{"formula": "alpha-quartz SiO2", "sg": "P3221", "case": "Sn on Si's site next to interstitial Cu, charge +2, spin 1/2, about C1 symmetry, nucleus: Cu with 4 O at 1.87 to 2.22 Å, part of the defect and with the most spin", "xc": "r2SCAN on HSE06 geometries", "remark": "transition-metal guests' couplings missed their lab check; much of the isotropic part may be the PAW potential's error; the orbital term is left out, and may be large", "A_iso(⁶³Cu) [MHz]": 77.9}